Simulation summary

1. Ti2PtAu in P4/mmm, (110) surface, 6.0 Å film: WC vacuum work function 3.9 eV
2. CoNiSi4 in R-3m, (10-10) surface, 4.4 Å film: LDA vacuum work function 4.7 eV
3. CuInF4 in C2/m, (100) facet, thickness t = 13.7 Å: PBE+D4 vacuum work function 5.2 eV
4. lutetium in P6_3/mmc, (0001) facet, thickness t = 16.4 Å: PBE vacuum work function 3.4 eV; vs experimental value: Lu (hcp, P63/mmc): work function 3.3 eV